Simulation summary

Y2MgS3 (I4/mmm) by r2SCAN meta-GGA -> width of hyperbolic range 0.64 eV, mean interband ε2 from 800 to 2500 nm 11
CaLa2Mg9 (R-3m) by r2SCAN meta-GGA -> width of hyperbolic range 0.00 eV, mean interband ε2 from 800 to 2500 nm 46
MnNiCu2 (I-4m2) by r2SCAN meta-GGA -> width of hyperbolic range 0.00 eV, mean interband ε2 from 800 to 2500 nm 16
La2PtAg (#11) by r2SCAN meta-GGA -> width of hyperbolic range 0.00 eV, mean interband ε2 from 800 to 2500 nm 32
IrPd2Al4 (Cmmm) by r2SCAN meta-GGA -> width of hyperbolic range 0.00 eV, mean interband ε2 from 800 to 2500 nm 27
Y2Pd4AlSn (#164) by r2SCAN meta-GGA -> width of hyperbolic range 0.00 eV, mean interband ε2 from 800 to 2500 nm 22
Mg3NiIn (#51) by r2SCAN meta-GGA -> width of hyperbolic range 0.00 eV, mean interband ε2 from 800 to 2500 nm 55
ScTiCu4Al2 (I41/amd) by r2SCAN meta-GGA -> width of hyperbolic range 0.00 eV, mean interband ε2 from 800 to 2500 nm 25
Ag3Al4 (R-3m) by r2SCAN meta-GGA -> width of hyperbolic range 0.00 eV, mean interband ε2 from 800 to 2500 nm 58
La2NiRh3 (#166) by r2SCAN meta-GGA -> width of hyperbolic range 0.00 eV, mean interband ε2 from 800 to 2500 nm 46
Nb7W (#139) by r2SCAN meta-GGA -> width of hyperbolic range 0.00 eV, mean interband ε2 from 800 to 2500 nm 15
Bi2SbTe (#166) by r²SCAN+rVV10 -> width of hyperbolic range 0.00 eV, mean interband ε2 from 800 to 2500 nm 41
Hf3CPN (#164) by r2SCAN meta-GGA -> width of hyperbolic range 0.00 eV, mean interband ε2 from 800 to 2500 nm 40
MgPdZn2 (#139) by r2SCAN meta-GGA -> width of hyperbolic range 0.00 eV, mean interband ε2 from 800 to 2500 nm 19
V2BC (Cmcm) by r2SCAN meta-GGA -> width of hyperbolic range 0.00 eV, mean interband ε2 from 800 to 2500 nm 32
LaNiPtSn2 (#129) by r2SCAN meta-GGA -> width of hyperbolic range 0.00 eV, mean interband ε2 from 800 to 2500 nm 26